Simulation summary

Task: estimate the rVV10 result for C5H8NO3PS [P21/c] (remark: without LO-TO splitting).
Answer: maximum zone-center phonon frequency (no LO-TO splitting) 3131 1/cm

Task: estimate the r²SCAN result for MgTaRuCu [P4/nmm].
Answer: atomic volume 16 Å³ per atom